{"compound": "W3MoS8", "space_group": "P-6m2", "system": "+0.5% uniaxial strain along [1-100]", "method": "PBE+D3(BJ)", "lattice constant a [Å]": 3.164, "lattice constant c [Å]": 24.24, "density [g/cm³]": 7.164, "mean distance to the nearest neighbour [Å]": 2.405, "shortest distance from S to its first shell of neighbours [Å]": 2.400, "longest distance from S to its first shell of neighbours [Å]": 2.411}
{"compound": "CuZr", "space_group": "Cm, no. 8", "system": "+1% equibiaxial strain in (010)", "method": "GGA-PBEsol", "lattice constant a [Å]": 6.463, "lattice constant b [Å]": 8.078, "lattice constant c [Å]": 5.438, "density [g/cm³]": 7.532, "mean distance to the nearest neighbour [Å]": 2.615, "shortest distance from Zr to its first shell of neighbours [Å]": 2.698, "expt.": "unstrained CuZr (amorphous): density = 7.3 g/cm³ (melt-spun metallic glass ribbon)"}
{"compound": "EuNiF4", "space_group": "Cmc21", "method": "PBE+U", "lattice constant a [Å]": 4.036, "lattice constant b [Å]": 14.67, "lattice constant c [Å]": 5.694}
{"compound": "CdZn3S2Se2", "space_group": "P3m1, no. 156", "method": "GGA-PBEsol", "lattice constant a [Å]": 3.944, "lattice constant c [Å]": 13.14, "density [g/cm³]": 4.977, "mean distance to the nearest neighbour [Å]": 2.395}
{"compound": "In4N2PSb", "space_group": "Cm, no. 8", "system": "-1% equibiaxial strain in (001)", "method": "r²SCAN", "lattice constant a [Å]": 13.43, "lattice constant b [Å]": 3.779, "lattice constant c [Å]": 7.005, "density [g/cm³]": 6.036, "mean distance to the nearest neighbour [Å]": 2.293, "shortest distance from Sb to its first shell of neighbours [Å]": 2.700}
{"compound": "Tl3AsSe2S", "space_group": "Cm, no. 8", "system": "[001] axis strained uniaxially by +1.6%", "method": "GGA-PBE", "lattice constant a [Å]": 7.845, "lattice constant b [Å]": 10.06, "lattice constant c [Å]": 6.473, "density [g/cm³]": 6.661, "mean distance to the nearest neighbour [Å]": 2.640, "shortest distance from Tl to its first shell of neighbours [Å]": 3.002}
{"compound": "GaAl3N4", "space_group": "P3m1", "method": "LDA", "lattice constant a [Å]": 3.109, "lattice constant c [Å]": 10.02, "density [g/cm³]": 4.093, "mean distance to the nearest neighbour [Å]": 1.890, "shortest distance from Al to its first shell of neighbours [Å]": 1.885, "longest distance from Al to its first shell of neighbours [Å]": 1.890}
{"compound": "Zn2Hg2Se3Te", "space_group": "Pm", "system": "at 4 GPa", "method": "GGA-PBEsol", "lattice constant a [Å]": 6.903, "lattice constant b [Å]": 4.103, "lattice constant c [Å]": 7.079, "density [g/cm³]": 7.425, "mean distance to the nearest neighbour [Å]": 2.482, "shortest distance from Te to its first shell of neighbours [Å]": 2.565}
{"compound": "Co4GeSi3", "space_group": "R3, no. 146", "method": "GGA-PBEsol", "lattice constant a [Å]": 6.256, "lattice constant c [Å]": 7.713, "density [g/cm³]": 7.483, "mean distance to the nearest neighbour [Å]": 2.313}
{"compound": "GeZnSeTe", "space_group": "P-6m2, no. 187", "method": "rev-vdW-DF2", "lattice constant a [Å]": 4.168, "lattice constant c [Å]": 16.17, "density [g/cm³]": 4.705, "mean distance to the nearest neighbour [Å]": 2.612}
{"compound": "CdS", "space_group": "P63mc, no. 186", "system": "[0001] axis strained uniaxially by +0.75%", "method": "GGA-PBEsol", "lattice constant a [Å]": 4.105, "lattice constant c [Å]": 27.05, "density [g/cm³]": 4.862, "mean distance to the nearest neighbour [Å]": 2.520, "shortest distance from S to its first shell of neighbours [Å]": 2.520, "longest distance from S to its first shell of neighbours [Å]": 2.524, "expt.": "unstrained CdS (hexagonal, P63mc): density = 4819 kg/m³ (single crystal, 298 K)"}
{"compound": "FeCoTe3O8", "space_group": "C2, no. 5", "method": "PBE+U", "lattice constant a [Å]": 12.87, "lattice constant b [Å]": 5.348, "lattice constant c [Å]": 11.81, "β of the conventional cell [°]": 98.10}
{"compound": "LaInO3", "space_group": "R-3c, no. 167", "method": "GGA-PBEsol", "lattice constant a [Å]": 5.882, "lattice constant c [Å]": 13.94, "density [g/cm³]": 7.197, "mean distance to the nearest neighbour [Å]": 2.183, "shortest distance from O to its first shell of neighbours [Å]": 2.150, "longest distance from O to its first shell of neighbours [Å]": 2.318}
{"compound": "CuCo2MnGe2", "space_group": "P-3m1, no. 164", "method": "GGA-PBEsol", "lattice constant a [Å]": 4.020, "lattice constant c [Å]": 5.130, "density [g/cm³]": 8.824, "mean distance to the nearest neighbour [Å]": 2.405, "shortest distance from Co to its first shell of neighbours [Å]": 2.324, "longest distance from Co to its first shell of neighbours [Å]": 2.679}
{"compound": "V4FeAl", "space_group": "P4/mcc", "method": "GGA-PBE", "lattice constant a [Å]": 5.813, "lattice constant c [Å]": 4.900}
{"compound": "Al3P2As", "space_group": "P3m1", "method": "LDA", "lattice constant a [Å]": 3.888, "lattice constant c [Å]": 9.522, "density [g/cm³]": 2.902, "mean distance to the nearest neighbour [Å]": 2.365}